Calculated properties

CsHIF7 (space group P-1), (100) surface, 10.2 Å film
functional: HSEsol+SOC
ionisation energy: 8.56 eV

monoclinic RbCuTe$_{3}$ (rubidium copper telluride) (space group C2/c), (001) surface, film 3.8 angstroms in thickness
functional: optB88-vdW
ionisation energy: 4.85 eV

tetragonal ordered CuIn$_{0.5}$Al$_{0.5}$Te$_{2}$(100) surface (space group I$\bar{4}$2m), film 6.1 angstroms in thickness
functional: WC
ionisation energy: 4.55 eV

monoclinic PtS$_{4}$Se$_{2}$Sn$_{2}$ (space group Cm), 2D sheet, layer number N = 1
functional: HISS
remark: doubtful
ionisation energy: 6.89 eV

monoclinic Cd$_{3}$Cl$_{2}$O$_{2}$(001) surface (space group P2$_{1}$/c), film 8.9 angstroms in thickness
functional: rMGGAC
ionisation energy: 6.62 eV

K2HgSeTe (space group P21/m), (100) surface, 15.9 Å film
functional: DFT-LDA
ionisation energy: 3.91 eV

monoclinic ordered Hf$_{0.6}$Zr$_{0.4}$S$_{0.4}$Se$_{1.6}$ (space group Cm), 2D sheet, layer number N = 1
functional: rVV10
ionisation energy: 5.80 eV

Sn3S2Se4, neutral Se-on-Sn antisite (next to 4 S and 2 Se) in a sheet, 27-atom cell
functional: DFT (PBEsol)
ionisation energy: 6.04 eV